r²SCAN gives an O atom (bonded to 3 In; 3.67 Å from the defect) at an O vacancy holding one H (charge -1; as H on metal; the missing O was bonded to 3 In and 1 Ga; nearest metals Ga at 1.7 Å, In at 1.9 Å, In at 2.4 Å, In at 2.5 Å and In at 3.6 Å) in amorphous In-Ga oxide (In:Ga = 3:1) (remark: not checked against measurements; a learned potential made the glass; it may ionize in a larger cell; metals trap two of the electrons, and in HSE06 such forms are almost never as stable as charge +1; without the cell's charged background, about 0.2 eV higher per unit of positive charge; with the core hole its sign may differ) an O 1s XPS binding energy shift (initial-state approximation) referenced to the mean of all O sites in the defect-free film of -0.19 eV and an O 1s binding energy shift without final-state effects, relative to the same atom in the absence of the defect of -0.09 eV.
r²SCAN gives an O atom (bonded to 2 In and 1 Ga; 3.96 Å from the defect) at two interstitial H from a split H2 (charge 0; as one H on metal and a hydroxyl; the metals nearest to either H are In at 1.8 Å, Ga at 2.6 Å, In at 2.7 Å, In at 2.7 Å and In at 2.8 Å) in a-In-Ga-O (cation ratio In:Ga = 2:1) (remark: not checked against measurements; a learned potential made the glass; with the core hole its sign may differ) an O 1s XPS binding energy shift (initial-state approximation) referenced to the mean of all O sites in the defect-free film of 0.32 eV and an O 1s binding energy shift without final-state effects, relative to the same atom in the absence of the defect of 0.30 eV.